Calculated properties

1. HCOOH* → HCOO* + H* on Ru(10-15) precovered with 0.6 cymene nm⁻², 1.69 nm² cell, cymene: p-cymene: r²SCAN+rVV10//rev-vdW-DF2 (remark: the same calculation in rev-vdW-DF2 missed its lab check on clean surfaces' barriers; the search may have missed a lower arrangement of the layer; any barrier to entering the layer is left out) apparent activation barrier, referenced to the gas-phase reactant -1.07 eV
2. reaction MoH2Cp2* → MoHCp2* + H* on Mo(110) precovered with 10.3 CO per nm², lateral cell area: 1.75 nm²: rev-vdW-DF2 (remark: this method missed its lab check on clean surfaces' barriers; any barrier to entering the layer is left out) apparent activation barrier, referenced to the gas-phase reactant -1.41 eV